Simulation summary

Task: estimate the r²SCAN result for HfGe$_{4}$SiN$_{8}$ in R3m.
Answer: calculated band gap 1.93 eV

Q: What does HSE give for In$_{4}$AuSb$_{5}$ in Imm2?
A: The calculated band gap is 0.00 eV.

Q: What does DD-r²SCANH give for Ca$_{2}$Al$_{3}$InO$_{8}$ in Pm?
A: The calculated band gap is 6.76 eV.

Q: What does HSE12s give for IrPt$_{2}$Zn in P4/mmm?
A: The calculated band gap is 0.00 eV.

Task: estimate the GGA-PBEsol result for TiRuAl$_{2}$ in P4/mmm.
Answer: calculated band gap 0.00 eV

Q: What does LDA (VWN) give for Cs$_{2}$SrMnI$_{2}$Br$_{4}$ in I4/mmm?
A: The calculated band gap is 1.88 eV.

Q: What does HSE give for Mg$_{6}$Hf$_{2}$ZrIn$_{3}$ in C2/m (at 6 GPa)?
A: The calculated band gap is 0.00 eV.

Task: estimate the r²SCAN-L result for Si$_{5}$C in P$\bar{6}$m2.
Answer: calculated band gap 0.00 eV

Task: estimate the rVV10 result for Sc4SSeTe4 in Pm.
Answer: calculated band gap 0.59 eV

Task: estimate the HSE result for GaO in P6$_{3}$mc.
Answer: calculated band gap 0.00 eV

Q: What does HSE give for Ga$_{3}$Al$_{2}$Sb$_{5}$ in I$\bar{4}$m2?
A: The calculated band gap is 1.12 eV.
When Al0.4Ga0.6Sb (alloy, F-43m) is measured, the band gap is 1.16 eV (300 K, cast ingot, p-type 8.6e17 to 2.8e18 cm-3, optical).

Task: estimate the HSE result for Ba$_{2}$SrPbTe$_{2}$S$_{2}$ in P2/m.
Answer: calculated band gap 2.73 eV